DFT results

## SrPd4In8 (I4/mmm)
DFT (r2SCAN) results
CIE 1976 lightness: 84
a* value: -1
colour coordinate b*: 5
C* (CIELAB color): 5

## CeFeI$_6$ (P$\bar{3}$1m)
r2SCAN+U+rVV10 results
largest sphere-integrated spin magnetic moment: 3.65 μB

## A15 Nb$_3$Ga (Pm$\bar{3}$n)
DFT (r2SCAN) results
mean Nb Bader volume: 17.1 Å^3
mean Ga Bader volume: 17.6 Å^3

## Sc$_2$CrCo$_3$ (P6$_3$/mmc)
DFT (r2SCAN) results
mean atoms-in-molecules (AIM) charge on Sc: 1.44 e
mean atoms-in-molecules (AIM) charge on Cr: -0.05 e
mean atoms-in-molecules (AIM) charge on Co: -0.94 e